{"formula": "In3 Li3 Mn2 O8", "sg": "R3m, rhombohedral", "case": "double counting: following, kelvin: 600", "xc": "PBEsol+DMFT at 600 K", "magnetic-ion contribution to the states at the poorer edge of the DMFT gap (0 if there is no gap or a wide band sets it) [%]": 0.0}
{"formula": "cubic cesium calcium chloride", "xc": "HSE06", "computed Eg (direct) [eV]": 7.06}
{"formula": "Co2 Li2 Ni3 O8", "sg": "P-1, triclinic", "xc": "r2SCAN", "mean atomic volume [A^3/atom]": 9.0}
{"formula": "Ba2 Bi1 Nb1 O6", "sg": "Fm-3m, cubic", "xc": "r2SCAN", "heat of formation [eV atom⁻¹]": -2.68}
{"formula": "CeRe2O7", "sg": "Cmcm", "xc": "r2SCAN+U", "volumetric mass density [g/cc]": 8.14, "ΔE vs. competing phases [meV per atom]": 165, "DOS at the Fermi level [per eV per atom]": 0.28}
{"formula": "Ba2 In1 K1 S4", "sg": "Cmc2_1, orthorhombic", "xc": "r2SCAN+rVV10", "volumetric mass density [g/cc]": 4.19, "cohesive energy Ec [eV atom⁻¹]": 4.29}
{"formula": "EuIn", "sg": "Pm-3m", "xc": "PBE", "mean atomic volume [A^3/atom]": 30.8}
{"formula": "B2 RuAl", "sg": "Pm-3m", "case": "(100) surface", "xc": "r2SCAN", "γ_surf [J/m2]": 2.80}